Simulation summary

Calculations on thermal ALD of CuAl2 on Al-terminated θ-CuAl2(001) from Cu(hfac)(vtms), then AlCl3, then H2 (doses: 10 Pa for 2 s then 100 Pa for 10 s then 100 Pa for 10 s, with 5 s purges, hfac: hexafluoroacetylacetonate, vtms: vinyltrimethylsilane, SiC5H12) with a mean-field microkinetic model on RPBE//rev-vdW-DF2 (worse than guessing on published processes) (remark: this model missed its lab check; the model has no sink for the precursor's carbon, so any that stays limits growth; saturation is unsure, as dense layers rebuild the surface; no growth of CuAl2, with solid C favoured; that may be false, as this functional puts deposition too far uphill) yield a net growth per cycle (GPC) of Al at 300 °C of -0.074 atoms/nm² and a net growth per cycle (GPC) of Cu at 300 °C of 0.00 atoms/nm². With a mean-field microkinetic model on RPBE//rev-vdW-DF2 (worse than guessing on published processes), we obtain for thermally activated (plasma-free) ALD of NiAl on NiAl(100) with Al termination, exposures in the order Ni(CH2CHCH2)2, Al(CH3)3, H2 (doses: 10 Pa for 2 s then 100 Pa for 10 s then 100 Pa for 10 s, with 5 s purges) (remark: this model missed its lab check; growth from the precursor alone may be false; the model has no sink for the precursor's carbon, so any that stays limits growth; no growth of NiAl, with solid C favoured; that may be false, as this functional puts deposition too far uphill; not yet steady) a net growth per cycle (GPC) of Al at 200 °C of 0.010 atoms/nm² and a net growth per cycle (GPC) of Ni at 200 °C of 0.00 atoms/nm².